Sc3Cu4Si4 (space group Immm) by DFT-r2SCAN → interband part of Im ε(ω) at a photon energy of 0.5 eV 55, interband part of Im ε(ω) at a photon energy of 0.75 eV 45, interband part of Im ε(ω) at a photon energy of 1 eV 38, interband part of Im ε(ω) at a photon energy of 1.25 eV 27, interband part of Im ε(ω) at a photon energy of 1.5 eV 17, interband part of Im ε(ω) at a photon energy of 2 eV 13
Ti2SbS (space group R3m) by DFT-r2SCAN → interband part of Im ε(ω) at a photon energy of 3 eV 15, interband part of Im ε(ω) at a photon energy of 5 eV 7.4